Formula & Space group & System & Theory & Remark & Magnetic moment [μ_B/atom] & measured \\
\hline
CoAgCuAl & Pmmm, no. 47 & using the PtAgCuAl cell parameters & r²SCAN & - & 0.43 & - \\
VFeIrNi & Pmmm, no. 47 & -1% equibiaxial strain in (001) & PBEsol+SOC & doubtful & 0.37 & - \\
CoAu2SnIn & P3m1 & spins alternating (10-11) planes & r²SCAN & - & 0.00 & - \\
AgErS$_2$ & R-3m, no. 166 & - & HSE & - & 0.75 & - \\
Ni & - & +0.5% equibiaxial strain in (110) & PBEsol+SOC & - & 0.60 & unstrained Ni (Fm-3m): saturation moment per atom = 0.604 μB (extrapolated to 0 K) \\
BaCeMn$_2$O$_6$ & P4/mmm, no. 123 & - & GGA-PBEsol & - & 0.78 & - \\
Mn$_6$BSi$_2$ & P-62m, no. 189 & ferromagnetic & GGA-PBEsol & - & 0.80 & - \\
MnPtNi$_2$N & P4/mmm, no. 123 & 120° magnetic spiral & GGA-PBEsol & - & 0.00 & - \\
V$_4$Rh$_4$As$_3$P & Pm, no. 6 & - & GGA-PBEsol & - & 0.30 & - \\
NaMnAs$_2$ & I4/mmm, no. 139 & at 1.5 GPa & HSE & - & 0.00 & - \\
U2PN2 & I4/mmm & - & PBEsol+SOC & doubtful & 0.27 & - \\
WV$_3$O$_8$ & Cmmm, no. 65 & +2% equibiaxial strain in (001) & r²SCAN & - & 0.42 & - \\
NiCO5 & P1 & spins up-up-down-down & LDA & - & 0.00 & - \\
YbMnSb2 & P4/nmm & spins parallel & GGA-PBEsol & 4f moments left out & 0.86 & - \\
BaSr2FeO5 & Immm & spins alternating (110) planes & SCAN+rVV10 & doubtful & 0.11 & - \\
Zr3VS3Se5 & P3m1 & - & r²SCAN+D3(BJ) & - & 0.10 & - \\